compound; functional; remark; calculated smallest direct gap [eV]
rhombohedral rubidium germanium triiodide; PBEsol; doubtful: the k-mesh, or the interpolation on it, may be too coarse; 0.278